Simulation summary

With mBJ, we obtain for ordered PbGe0.5Si0.5O4 in No. 12 (constrained to the Sn2GeSiO8 lattice) a mean electron mass of 0.29 electron masses.
Calculations on MgCd6O7 in No. 12 with DFT-PBEsol yield a mean distance from the Cd site to its 6 nearest neighbours of 2.346 Å.